Q: What does rev-vdW-DF2//r2SCAN+rVV10 give for the reaction Ru(EtCp)(NC4H4) → C11H12NRu* + H* (by C-H scission, on the surface's metal atoms; Ru(EtCp)(NC4H4) = (ethylcyclopentadienyl)(pyrrolyl)ruthenium) at a full inhibitor layer of acetic acid (bound by AcOH → C2H3O2* + ½ H2; 5.6 per nm²), less one molecule per cell, on bare TiN(100) (1.78 nm² cell) (remark: not checked against measurements; from a constrained structure, not a true saddle; its electronic state is in doubt)?
A: The activation barrier from the adsorbed state is 1.65 eV.